Calculated properties

We ran DFT-r2SCAN on Zr2ZnB2 [Cmmm] and found that its shortest B–B distance is 1.78 Å, its distance between the nearest zirconium and boron atoms is 2.48 Å and its distance between the nearest zinc and boron atoms is 2.69 Å. We ran r2SCAN+rVV10 on NaOsBr$_6$ [C2/c, monoclinic] and found that its distance between the nearest osmium and bromine atoms is 2.44 Å and its distance between the nearest sodium and bromine atoms is 3.01 Å. When Y$_5$SnGe$_2$ [I4/mcm, tetragonal] is calculated with DFT-r2SCAN, the distance between the nearest yttrium and germanium atoms is 2.90 Å and the distance between the nearest yttrium and tin atoms is 3.33 Å. We ran DFT-r2SCAN on V2Fe2Co2GaAl [P-4m2] and found that its distance between the nearest cobalt and aluminum atoms is 2.48 Å, its distance between the nearest vanadium and cobalt atoms is 2.48 Å, its distance between the nearest vanadium and iron atoms is 2.48 Å and its distance between the nearest iron and gallium atoms is 2.49 Å. We ran DFT-r2SCAN on Y3Mg3RhCuZn [P-6] and found that its distance between the nearest magnesium and copper atoms is 2.68 Å, its distance between the nearest magnesium and zinc atoms is 2.90 Å and its distance between the nearest yttrium and rhodium atoms is 2.91 Å. We ran DFT-r2SCAN on Ca$_4$In$_2$Sn$_5$ [P2/m, monoclinic] and found that its shortest In–In distance is 2.91 Å, its distance between the nearest indium and tin atoms is 3.01 Å, its shortest Sn–Sn distance is 3.17 Å and its distance between the nearest calcium and tin atoms is 3.29 Å. When MgIn2Bi2 [Cm] is calculated with r2SCAN+rVV10, the distance between the nearest magnesium and bismuth atoms is 2.99 Å, the distance between the nearest indium and bismuth atoms is 3.04 Å and the shortest In–In distance is 3.15 Å. When Tl$_2$Np$_2$O$_7$ [C2/m, monoclinic] is calculated with DFT-r2SCAN, the distance between the nearest neptunium and oxygen atoms is 1.83 Å and the distance between the nearest thallium and oxygen atoms is 2.61 Å. When Y4AlSiO8N [P21/c] is calculated with DFT-r2SCAN, the distance between the nearest silicon and oxygen atoms is 1.63 Å, the distance between the nearest silicon and nitrogen atoms is 1.67 Å, the distance between the nearest aluminum and oxygen atoms is 1.74 Å and the distance between the nearest yttrium and oxygen atoms is 2.22 Å. When NpSn$_2$S$_4$ [Cmmm, orthorhombic] is calculated with r2SCAN+rVV10, the distance between the nearest neptunium and sulfur atoms is 2.70 Å and the distance between the nearest tin and sulfur atoms is 2.88 Å. We ran DFT-r2SCAN on Sc$_6$Mo$_7$ [R-3m, rhombohedral] and found that its shortest Mo–Mo distance is 2.65 Å, its shortest Sc–Sc distance is 2.88 Å and its distance between the nearest scandium and molybdenum atoms is 2.98 Å. When Ag$_2$CuO$_2$ [Immm, orthorhombic] is calculated with DFT-r2SCAN, the distance between the nearest copper and oxygen atoms is 1.95 Å and the distance between the nearest silver and oxygen atoms is 2.24 Å. We ran DFT-r2SCAN on Pt$_2$AgIn [Cmmm, orthorhombic] and found that its distance between the nearest platinum and silver atoms is 2.84 Å and its distance between the nearest platinum and indium atoms is 2.84 Å. We ran r2SCAN+rVV10 on Y2SiBr2 [P-3m1] and found that its distance between the nearest yttrium and silicon atoms is 2.85 Å and its distance between the nearest yttrium and bromine atoms is 2.95 Å. When Fe2ScSnO6 [P1] is calculated with r2SCAN+U, the distance between the nearest iron and oxygen atoms is 1.97 Å, the distance between the nearest tin and oxygen atoms is 2.02 Å and the distance between the nearest scandium and oxygen atoms is 2.07 Å. We ran DFT-r2SCAN on La$_2$Au$_3$Ga$_4$Al [P-4m2, tetragonal] and found that its distance between the nearest gold and gallium atoms is 2.53 Å, its distance between the nearest gallium and aluminum atoms is 2.64 Å and its distance between the nearest lanthanum and gallium atoms is 3.32 Å.